a-InGaZnO₄ cooled at a rate of 270 × 10¹² K/s, O atom (neighbours Ga at 1.87 Å (which has 4 O), Zn at 2.07 Å (4 O), In at 2.15 Å (5 O), In at 2.29 Å (5 O); 4.48 Å from the defect) at an O vacancy holding one H (charge 0; as H on metal; the missing O was bonded to 2 In and 1 Zn; nearest metals In at 1.8 Å, In at 2.0 Å, In at 2.6 Å, Ga at 3.2 Å and Ga at 3.3 Å) by DFT-r2SCAN (remark: not checked against measurements; a learned potential made the glass; this form is never the stable one in HSE06) → isotropic ¹⁷O hyperfine coupling -41.5 MHz, principal ¹⁷O hyperfine value (smallest in size) -31.1 MHz, principal ¹⁷O hyperfine value (middle in size) -31.2 MHz, principal ¹⁷O hyperfine value (largest in size) -62.1 MHz